Simulation summary

r²SCAN+rVV10 run on orthorhombic LaRh(010)/monoclinic bismuth disulfide (10-1) interface finished: closest atomic contact across the interface = 2.28 angstrom, interface dipole (ID) = -1.77 eV